Simulation summary

| compound | functional | remark | result |
|---|---|---|---|
| amorphous La<sub>0.64</sub>Zr<sub>0.36</sub>O<sub>x</sub> | r²SCAN+rVV10 | a learned potential made the glass | mass density 5.994 g/cc; Young's modulus 96.2 GPa; avg. CN of cations 6.60; mean bond length ⟨d⟩ 2.361 angstrom; energy of formation ΔE<sub>f</sub> -3.71 eV per atom |
| amorphous Hf42Al29Zr20La9 oxynitride with 13% N | r²SCAN with HSE06's shift | a learned potential made the glass | calculated E<sub>g</sub> (Tauc) 4.32 eV; real part of the refractive index at 633 nm 2.076 |
| amorphous Al<sub>0.5</sub>Si<sub>0.5</sub>O<sub>x</sub> | r²SCAN with HSE06's shift | a learned potential made the glass | calculated E<sub>g</sub> (Tauc) 6.29 eV; real part of the refractive index at 633 nm 1.552 |
| amorphous Si44Ge17Te39 | r²SCAN+rVV10 | a learned potential made the glass | mass density 4.310 g/cc; Young's modulus 40.0 GPa; average coordination number 3.21; mean bond length ⟨d⟩ 2.497 angstrom; energy of formation ΔE<sub>f</sub> 0.0870 eV per atom |
| amorphous Ga<sub>0.3</sub>Zn<sub>0.29</sub>Hf<sub>0.24</sub>Si<sub>0.17</sub>O<sub>x</sub> | r²SCAN with HSE06's shift | a learned potential made the glass | calculated E<sub>g</sub> (Tauc) 4.27 eV; real part of the refractive index at 633 nm 1.881 |
| amorphous La54Ta24Zr22 oxide | r²SCAN with HSE06's shift | a learned potential made the glass | calculated E<sub>g</sub> (Tauc) 5.15 eV; real part of the refractive index at 633 nm 2.087 |
| amorphous Si72Ge28 oxide | r²SCAN+rVV10 | a learned potential made the glass | mass density 2.692 g/cc; Young's modulus 65.8 GPa; avg. CN of cations 4.01; mean bond length ⟨d⟩ 1.657 angstrom; energy of formation ΔE<sub>f</sub> -2.62 eV per atom |
| amorphous Ge34Te53Se13 | r²SCAN with HSE06's shift | a learned potential made the glass | real part of the refractive index at 1550 nm 4.226 |
| amorphous Si<sub>0.89</sub>Y<sub>0.11</sub>O<sub>x</sub> | r²SCAN with HSE06's shift | a learned potential made the glass | calculated E<sub>g</sub> (Tauc) 6.63 eV; real part of the refractive index at 633 nm 1.521 |
| amorphous germanium-tellurium-selenium (50 at.% Ge, 25 at.% Te and 25 at.% Se) | r²SCAN with HSE06's shift | a learned potential made the glass; this method failed a lab check: Tauc gap, between like materials | calculated E<sub>g</sub> (Tauc) 0.518 eV |
| amorphous Se<sub>0.49</sub>Ge<sub>0.28</sub>Te<sub>0.23</sub> | r2SCAN | a learned potential made the glass | DC dielectric constant 12.1 |
| amorphous SiBCH (atomic ratio Si:B:C:H = 30:6:50:14, ρ = 2.181 g/cm³) | r2SCAN | a learned potential made the glass | DC dielectric constant 8.88 |
| amorphous Fe<sub>0.63</sub>B<sub>0.27</sub>Co<sub>0.05</sub>Ta<sub>0.05</sub> | r2SCAN | a learned potential made the glass | mass density 8.090 g/cc; average coordination number 11.9; mean bond length ⟨d⟩ 2.447 angstrom; energy of formation ΔE<sub>f</sub> -0.0239 eV per atom |
| amorphous zirconium hafnium silicon oxynitride (Zr<sub>0.81</sub>Hf<sub>0.14</sub>Si<sub>0.05</sub>O<sub>0.8</sub>N<sub>0.8</sub>) | r2SCAN | a learned potential made the glass | DC dielectric constant 30.5 |
| amorphous Al<sub>0.37</sub>Sc<sub>0.34</sub>Hf<sub>0.29</sub>O<sub>x</sub> | r2SCAN | a learned potential made the glass | DC dielectric constant 15.9 |
| amorphous Si52Sc23Al15La10 oxynitride with 21% N | r2SCAN | a learned potential made the glass | calculated band gap (tail states included) 3.43 eV |
| amorphous Hf<sub>0.74</sub>Y<sub>0.15</sub>Ti<sub>0.11</sub>O<sub>x</sub> | r²SCAN+rVV10 | a learned potential made the glass | mass density 8.379 g/cc; Young's modulus 145 GPa; avg. CN of cations 6.40; mean bond length ⟨d⟩ 2.123 angstrom; energy of formation ΔE<sub>f</sub> -3.72 eV per atom |
| amorphous Ta<sub>0.35</sub>La<sub>0.34</sub>Hf<sub>0.31</sub>O<sub>x</sub> | r2SCAN | a learned potential made the glass | DC dielectric constant 20.1 |
| amorphous Hf<sub>0.84</sub>Zr<sub>0.11</sub>Al<sub>0.05</sub>O<sub>x</sub> | r2SCAN | a learned potential made the glass | DC dielectric constant 20.7 |
| amorphous La38Ti33Zr29 oxide | r2SCAN | a learned potential made the glass | DC dielectric constant 23.9 |
| amorphous Ge<sub>0.4</sub>Se<sub>0.31</sub>Sb<sub>0.29</sub> | r²SCAN with HSE06's shift | a learned potential made the glass | real part of the refractive index at 1550 nm 4.629 |
| amorphous Se<sub>0.54</sub>As<sub>0.31</sub>Ag<sub>0.15</sub> | r²SCAN with HSE06's shift | a learned potential made the glass; this method failed a lab check: Tauc gap, between like materials | calculated E<sub>g</sub> (Tauc) 1.22 eV |
| amorphous indium tin oxide (In<sub>0.93</sub>Sn<sub>0.07</sub>O<sub>1.535</sub>) | r2SCAN | a learned potential made the glass | DC dielectric constant 15.9 |
| amorphous Sn80In12Si8 oxide | r²SCAN+rVV10 | a learned potential made the glass | mass density 6.252 g/cc; Young's modulus 116 GPa; avg. CN of cations 5.76; mean bond length ⟨d⟩ 2.058 angstrom; energy of formation ΔE<sub>f</sub> -1.84 eV per atom |